r2SCAN run on Al8Ca3Ba (R3m) finished: wavelength of the dip in R(λ) = 530 nm, dip reflectivity R_dip = 55 %
r2SCAN+rVV10 shifted to the HSE06 gap run on OsPbBr6 (C2/c) finished: long-wavelength index of refraction = 2.52, electronic dielectric constant = 6.34, refractive index at a wavelength of 589 nm = 2.97, Δn (long-wavelength limit) = 0.161, optical birefringence at 589 nm = 0.817, E_onset (direct absorption, α = 1/μm) = 1.57 eV
r2SCAN+rVV10 run on C10H16ClN (P2_1) finished: enthalpy of formation = -0.18 eV per atom
r2SCAN+rVV10 run on Ca7TeBr12 (R-3) finished: dNN(Ca–Br) = 2.84 Å, dNN(Ca–Te) = 3.11 Å